DFT results

When a free-standing (001) film of 2 cation layers cut from tetragonal (P42/nmc) Hf0.5Zr0.5O2 (indexed on a 3.6 × 3.6 × 5.2 Å cell, Hf and Zr in alternate planes, with 2 H2O taken up on each face per 26 Å² cell) is calculated with r2SCAN+rVV10 (remark: not checked against measurements; it may have no barrier to the lower form; only metastable), the size of the in-plane polar shift between the cation and anion sublattices in the middle of the film is 0.046 Å and the magnitude of the out-of-plane cation–anion polar displacement at the film center is 0.009 Å.